| crystal | space group | method | 6p-projected electron count per Pb site in the occupied bands | DOS-weighted average of E − E_F over occupied Pb 6p states [eV] |
|---|---|---|---|---|
| LuPb2 | I4/mmm | r2SCAN | 2.5 | -2.31 |